Calculations on LiBH3 (space group C2/m) with DFT-r2SCAN yield an average Li Bader charge of 0.91 e, an average B Bader charge of 1.18 e and an average H Bader charge of -0.69 e.
Calculations on Ca3GeO (space group Pnma) with DFT-r2SCAN yield an EFG Vzz (Ge) of -1.71 ×10²¹ V/m², a quadrupole asymmetry parameter for germanium of 0.80, a magnitude of e²qQ/h at the Ge site of 8.10 MHz, a highest Ge NQR frequency of 1.28 MHz, an EFG Vzz (O) of 0.062 ×10²¹ V/m² and a quadrupole asymmetry parameter for oxygen of 0.87.